{"compound": "U3Ru2NiAl3", "space_group": "P-62m", "method": "DFT (r2SCAN)", "magnetic moment [Bohr magnetons per atom]": 0.70}
{"compound": "SnCN2", "space_group": "R-3m", "system": "at the lattice parameters of ZnCN2", "method": "hybrid DFT (HSE06)", "D(E) averaged from about 0.2 eV below to about 0.2 eV above EF [states/eV per atom]": 0.128}
{"compound": "CaLaSe2", "space_group": "P4/mmm", "system": "(001) biaxial strain, ε∥ = +1.5%, ε⊥ = 0", "method": "v2-sregTM", "D(E) averaged from about 0.2 eV below to about 0.2 eV above EF [states/eV per atom]": 0.371, "average Fermi velocity [10⁵ m/s]": 6.654}
{"compound": "Rb2Ag2HfSe4", "space_group": "C222", "method": "DFT (PBEsol)", "median of the optical transition energies [eV]": 4.972}
{"compound": "Hf5Sb4", "space_group": "P63/mcm", "method": "MACE-MPA-0 (machine-learned potential)", "remark": "without LO-TO splitting", "top zone-centre optical mode [cm^-1]": 215}
{"compound": "CdTaNi2", "space_group": "P4/mmm", "method": "DFT (PBEsol)", "elastic-constant Debye temperature TD [K]": 301.9}
{"compound": "Co2Pt5Pd3Si5", "space_group": "R3m", "method": "DFT (PBEsol)", "average volume per atom [Å³/atom]": 15.2}
{"compound": "Cr2Pd3Pt5", "space_group": "Pm", "system": "ferromagnetic", "method": "AM05", "magnetic moment [Bohr magnetons per atom]": 0.53}
{"compound": "Co5Ga6", "space_group": "Immm", "method": "DFT (PBEsol)", "formation enthalpy [eV/atom]": -0.32}
{"compound": "AgTaO3", "space_group": "C2/m", "method": "DFT (PBEsol)", "electron band mass [mₑ]": 0.50}
{"compound": "FeRu3Al12", "space_group": "Amm2", "system": "-1.5% biaxial strain in the (001) plane", "method": "SG4", "energy difference ΔE with respect to the unstrained lattice [meV atom⁻¹]": 5.727, "average in-plane normal stress (+ tensile, − compressive) [GPa]": -3.710}
{"compound": "NaMnAsO4", "space_group": "I-4", "method": "r2SCAN+SOC", "maximum local spin moment [Bohr magnetons]": 4.430, "maximum magnitude of the site-projected orbital moment [Bohr magnetons]": 0.002}